Calculated properties

## In2S3 (R-3c), -0.5% biaxial strain in the (10-10) plane
DFT-PBEsol results
strain energy E_s: 0.373 meV/atom
⟨σ_∥⟩ (tension positive): -0.544 GPa